Computed values

With PBE0-D3(BJ)//ωB97X-D3(BJ), we obtain for the gas-phase dissociative electron attachment e⁻ + MoOCl(OEt) → MoOCl⁻ + OEt (remark: not checked against measurements; a ground state's spin is unsure; a structure keeps a stray imaginary mode) a thermochemical threshold energy at 0 K of 2.67 eV.
With HSE06-D3(BJ)//r²SCAN+rVV10, we obtain for the reaction O-H* + Ru(EtCp)2 → O-Ru(EtCp)* + EtCpH (Ru(EtCp)2 = bis(ethylcyclopentadienyl)ruthenium) at a full inhibitor layer of aniline (bound by aniline + OH* → C6H6N* + H2O; 2.7 per nm²), less one molecule per cell, on amorphous TiO2 with 4.1 OH per nm² (1.46 nm² cell) (remark: not checked against measurements; one patch of a glass that a learned potential made; the separated products may be too high) a reaction energy (from the separated reactants to the separated products) of 0.57 eV.
With DFT-r2SCAN, we obtain for oxygen interstitial (O_i) in amorphous In-Ga oxide with In:Ga = 1:5 (charge 0, as a peroxide ion, with O bonded to Ga at 1.91 Å, Ga at 2.07 Å, and O bonded to Ga at 1.98 Å, Ga at 2.29 Å) (remark: a learned potential made the glass) a O-O bond length of 1.472 Å, a highest harmonic wavenumber of the defect's atoms, with the host held of 872 cm-1 and a mean Bader charge of that O of -0.71 e.
With r²SCAN+SOC, we obtain for Zr7P4 (C2/m) (r2SCAN structure, axes b < c < a) a mean Fermi velocity of 2.61 ×10⁵ m/s.
Calculations on an isolated pair of neutral Ba and Os atoms (lowest electronic state found, relative to the separate atoms) with scalar-relativistic CCSD(T) (remark: not checked against measurements; lacks spin-orbit coupling, which matters here) yield an interaction energy (2 Å apart) of 0.181 eV and an interaction energy (2.2 Å apart) of -1.480 eV.
Calculations on Zn-doped wurtzite AlN with 12.5% cation substitution and compensating N vacancies on 4.17% of N sites (stress-free, one quasi-random Al42Zn6N46 cell, single domain) with DFT-HSE06 (remark: not checked against measurements) yield a piezoelectric constant e33 of 1.44 C/m², a piezoelectric constant e31 of -0.55 C/m², a piezoelectric constant e15 of -0.32 C/m² and a piezoelectric constant e31,f of a clamped film of -0.99 C/m².
With r²SCAN + T-matrix and Boltzmann transport, we obtain for the Cr_Si defect in beta-Si3N4 (neutral, 2 unpaired electrons, averaged over directions) (remark: this method missed its lab check; leaves out scattering by the defect's spin or reorientation; this method makes the pure crystal's conductivity far too high; a defect's relative effect may be much too large) a threshold defect concentration (lowering the lattice thermal conductivity at 300 K by 10%) of 7.1e+18 cm⁻³ and a threshold defect concentration (lowering the lattice thermal conductivity at 300 K by 50%) of 1.1e+20 cm⁻³.
Calculations on the Te_As defect in InAs (in the growth that favours it most, with chemical potentials relative to the elements of -0.88 eV for Te and -0.72 eV for As) with r²SCAN+rVV10 with HSE06 band edges + a hydrogenic model with r²SCAN's band mass (remark: not checked against measurements) yield a formation energy with Fermi level at valence band top (charge 0) of -0.05 eV.